First-principles data

Compound  Symmetry  Method  Remark  Result
tetragonal Rb2MnF5  No. 123  CHGNet 0.3.0 (machine-learned potential)  not the ground state  Hill-averaged shear modulus G_H 9.07 GPa; polycrystalline Young's modulus (Hill) 24.11 GPa; elastic tensor component C11 37.73 GPa; elastic tensor component C12 12.17 GPa; elastic tensor component C13 13.73 GPa; elastic tensor component C33 62.29 GPa
trigonal In4P2AsSb  No. 156  PET-OMat-S+D3(BJ) (machine-learned potential)  -  Hill-averaged shear modulus G_H 12.29 GPa; polycrystalline Young's modulus (Hill) 34.19 GPa; elastic tensor component C11 78.25 GPa; elastic tensor component C12 40.06 GPa; elastic tensor component C13 34.39 GPa; elastic tensor component C33 95.48 GPa
SrRuZnP  P4/nmm  PET-OMat-S (machine-learned potential)  -  Hill-averaged shear modulus G_H 15.01 GPa; polycrystalline Young's modulus (Hill) 40.79 GPa; elastic tensor component C11 117.6 GPa; elastic tensor component C12 42.46 GPa; elastic tensor component C13 22.19 GPa; elastic tensor component C33 58.78 GPa
KTlAu2Te2  P-3m1  PET-MAD-S 1.6 (machine-learned potential)  -  Hill-averaged shear modulus G_H 14.63 GPa; polycrystalline Young's modulus (Hill) 38.09 GPa; elastic tensor component C11 78.05 GPa; elastic tensor component C12 47.24 GPa; elastic tensor component C13 15.34 GPa; elastic tensor component C33 29.27 GPa
Ni18Al4GaSi  I4/mmm  PET-OMat-S (machine-learned potential)  -  Hill-averaged shear modulus G_H 84.23 GPa; polycrystalline Young's modulus (Hill) 220.1 GPa; maximum zone-centre vibrational frequency of the computational cell 343.5 cm⁻¹; formation energy referenced to the P4/mmm phases of Ni9Al2Si and Ni9Al2Ga 1.582 meV/atom; ν_H 0.307; longitudinal sound velocity v_l (polycrystalline) 6.216 km s⁻¹
orthorhombic Ca2AuGa  No. 38  PET-OMAD-S (machine-learned potential)  -  Hill-averaged shear modulus G_H 16.17 GPa; polycrystalline Young's modulus (Hill) 42.98 GPa; ν_H 0.329; longitudinal sound velocity v_l (polycrystalline) 3.323 km s⁻¹; shear sound speed (polycrystalline) 1.677 km s⁻¹; Debye temperature from elastic constants 191.3 K
orthorhombic Fe4CoIr7  No. 65  PET-OMat-S (machine-learned potential)  not the ground state  Hill-averaged shear modulus G_H 127.5 GPa; polycrystalline Young's modulus (Hill) 299.7 GPa; maximum zone-centre vibrational frequency of the computational cell 249.0 cm⁻¹; formation energy referenced to the Cmmm phases of Fe5Ir7 and Co5Ir7 1.462 meV/atom; ν_H 0.175; longitudinal sound velocity v_l (polycrystalline) 4.376 km s⁻¹
tetragonal MnFe4Ni5  No. 83  MACE-MPA-0 (machine-learned potential)  -  Hill-averaged shear modulus G_H 89.28 GPa; polycrystalline Young's modulus (Hill) 227.9 GPa; elastic tensor component C11 248.7 GPa; elastic tensor component C12 108.9 GPa; elastic tensor component C13 130.4 GPa; elastic tensor component C33 307.4 GPa
ScPtNiSn  F-43m  PET-OMat-S (machine-learned potential)  -  Hill-averaged shear modulus G_H 20.24 GPa; polycrystalline Young's modulus (Hill) 57.80 GPa; elastic tensor component C11 138.3 GPa; elastic tensor component C12 130.5 GPa; elastic tensor component C44 50.20 GPa; ν_H 0.428
Sn2Se3  Pnma  DFT-PBEsol  -  Hill-averaged shear modulus G_H 14.68 GPa; polycrystalline Young's modulus (Hill) 37.83 GPa; ν_H 0.288; longitudinal sound velocity v_l (polycrystalline) 2.836 km s⁻¹; shear sound speed (polycrystalline) 1.547 km s⁻¹; Debye temperature from elastic constants 174.1 K
orthorhombic V11Pt  No. 71  PET-OMAD-S (machine-learned potential)  -  Hill-averaged shear modulus G_H 41.14 GPa; polycrystalline Young's modulus (Hill) 114.9 GPa; ν_H 0.396; longitudinal sound velocity v_l (polycrystalline) 5.459 km s⁻¹; shear sound speed (polycrystalline) 2.262 km s⁻¹; Debye temperature from elastic constants 324.1 K
orthorhombic Ag5Au3  No. 25  MACE-MPA-0 (machine-learned potential)  -  Hill-averaged shear modulus G_H 25.75 GPa; polycrystalline Young's modulus (Hill) 70.94 GPa; maximum zone-centre vibrational frequency of the computational cell 145.1 cm⁻¹; ν_H 0.378; longitudinal sound velocity v_l (polycrystalline) 3.169 km s⁻¹; shear sound speed (polycrystalline) 1.405 km s⁻¹
CoPt3Cu3  R3m  EAM (force field)  -  Hill-averaged shear modulus G_H 49.24 GPa; polycrystalline Young's modulus (Hill) 135.0 GPa; elastic tensor component C11 254.0 GPa; elastic tensor component C12 140.2 GPa; elastic tensor component C13 127.2 GPa; elastic tensor component C33 267.6 GPa
triclinic Ag3AuHg2O8  No. 2  MACE-MPA-0 (machine-learned potential)  -  Hill-averaged shear modulus G_H 27.77 GPa; polycrystalline Young's modulus (Hill) 74.75 GPa; maximum zone-centre vibrational frequency of the computational cell 538.4 cm⁻¹; formation energy referenced to the I41/a phases of Ag2HgO4 and Au2HgO4 -3.408 meV/atom; ν_H 0.346; longitudinal sound velocity v_l (polycrystalline) 3.602 km s⁻¹
orthorhombic Zr6Ru5Pd  No. 71  PET-MAD-S 1.6 (machine-learned potential)  -  Hill-averaged shear modulus G_H 42.32 GPa; polycrystalline Young's modulus (Hill) 115.0 GPa; ν_H 0.358; longitudinal sound velocity v_l (polycrystalline) 4.608 km s⁻¹; shear sound speed (polycrystalline) 2.166 km s⁻¹; Debye temperature from elastic constants 278.1 K
monoclinic Cu2B2S2TeSe  No. 5  DFT-PBEsol  -  Hill-averaged shear modulus G_H 50.25 GPa; polycrystalline Young's modulus (Hill) 129.7 GPa; maximum zone-centre vibrational frequency of the computational cell 623.0 cm⁻¹; formation energy referenced to the I212121 phases of CuBSSe and CuBSTe 8.376 meV/atom; ν_H 0.290; longitudinal sound velocity v_l (polycrystalline) 5.601 km s⁻¹